With r2SCAN+SOC, we obtain for AgBSe2 (space group P-1, #2) (remark: The undoped crystal's own electrons and holes change the coefficient by 10 μV/K or more up to 10¹⁸ per cm³ at 900 K, and the second set's often at heavier doping and lower temperature too. Those values hang on the gap, and on giving electrons and holes the same relaxation time. r2SCAN usually makes a gap too narrow. HSE06 gives these bands a gap of 1.67 eV) an undoped Seebeck coefficient at 600 K in the density-of-states scattering model of -756 uV/K and an undoped Seebeck coefficient at 900 K in the density-of-states scattering model of -507 uV/K.

With r2SCAN+U and HSE06, we obtain for NiMnV4O12 (space group C2, #5) a 46 component of the elastic stiffness tensor in Voigt notation of -4.4 GPa.